Calculated properties

At the HSE06 ΔSCF on r2SCAN geometries level, an O atom (neighbours Zn at 1.95 Å (which has 4 O), Zn at 2.04 Å (4 O), In at 2.13 Å (6 O), In at 2.32 Å (6 O)) in a-In–Ga–Zn–O with cation ratio In:Ga:Zn = 4:2:3 (sample 5, generated by quenching, no defect introduced) (remark: not checked against measurements; a learned potential made the glass) shows a XPS chemical shift ΔE_b of the O 1s level relative to its mean in the defect-free film of -0.27 eV.

According to r2SCAN ΔSCF on r2SCAN+rVV10 geometries, an O atom (in CF2O; bonded to C, and to Si of the surface) of reacted COF2 (turned into CHF2O2 (with OH from the slab, on Si)) on SiO2(101) (α-cristobalite, single SiOH: 4.9 nm⁻²) (adsorbate coverage of 0.61 per nm²) (remark: not checked against measurements; other products may be lower) has an O 1s XPS chemical shift referenced to the O atom bonded to C in the free COF2 molecule of -1.66 eV, an initial-state term of ΔE_B(O 1s) relative to O attached to C in COF2 gas of -0.07 eV and an O 1s core-level shift minus its initial-state part, relative to O bonded to C in gas-phase COF2 of -1.59 eV.

At the HSE06 ΔSCF on r2SCAN geometries level, an O vacancy complexed with a N substitutional on O in wurtzite ZnO (charge -1, atom: O with 4 Zn at 1.96 to 2.03 Å, 3.2 Å from the defect) (remark: such values missed their lab check) shows an O 1s XPS chemical shift relative to the defect-free host of -0.66 eV.

At the HSE06 ΔSCF on r2SCAN geometries level, an O atom (neighbours Ga at 1.83 Å (which has 4 O), In at 2.24 Å (6 O), In at 2.24 Å (6 O)) in a-In–Ga–Zn–O with cation ratio In:Ga:Zn = 2:2:1 (sample 2, generated by quenching, no defect introduced) (remark: not checked against measurements; a learned potential made the glass) shows a XPS chemical shift ΔE_b of the O 1s level relative to its mean in the defect-free film of 0.02 eV.